{"formula": "CaCu5-type LaCu5", "xc": "r2SCAN", "ΔEf [eV atom⁻¹]": -0.1, "lab value": "formation enthalpy = -75.7 kJ/mol (298 K)"}
{"formula": "InGaAsP", "sg": "R3m, rhombohedral", "xc": "r2SCAN", "ΔEf [eV atom⁻¹]": -0.4}
{"formula": "HfSnO4", "sg": "P2/c, monoclinic", "xc": "PBE0", "ΔEf [eV atom⁻¹]": -2.6}
{"formula": "LaCo4B", "sg": "P6/mmm, hexagonal", "xc": "r2SCAN", "ΔEf [eV atom⁻¹]": -0.1}
{"formula": "CdZn7Se8", "sg": "F-43m", "xc": "r2SCAN", "ΔEf [eV atom⁻¹]": -0.8}
{"formula": "alpha2-Ti3Ga", "case": "NSP calculation", "xc": "r2SCAN", "ΔEf [eV atom⁻¹]": -0.3}
{"formula": "HfWRe", "sg": "Cmcm, orthorhombic", "case": "NSP calculation", "xc": "r2SCAN", "ΔEf [eV atom⁻¹]": -0.3}
{"formula": "Zn7In8SnP8S8", "sg": "P1, triclinic", "xc": "HSE06", "ΔEf [eV atom⁻¹]": -0.5}